r²SCAN on HSE06 geometries predicts that the point defect Tc(Si) in β-N4Si3 (charge +2, spin 1/2, about Cs symmetry) has a net spin on all the N atoms of 0.27 electrons, a net spin on all the Si atoms of 0.06 electrons and a net spin on all the Tc atoms of 0.67 electrons. PBEsol on HSE06 geometries predicts that N on O's site next to Sb on Sn's site in rutile SnO2 (P42/mnm) (charge +1, spin 1/2, about Cs symmetry) has a net spin on all the N atoms of 0.83 electrons, a net spin on all the O atoms of 0.19 electrons, a net spin on all the Sb atoms of -0.01 electrons and a net spin on all the Sn atoms of -0.01 electrons.